DFT results

According to DFT (r2SCAN), the (101̄0) face of SrGaAsO (P6₃mc) has an ionization potential of 4.21 eV.
At the DFT (r2SCAN) level, the (0001) face of Sr₃CrN₃ (P6₃/m) (no spin) shows an ionization potential of 2.48 eV.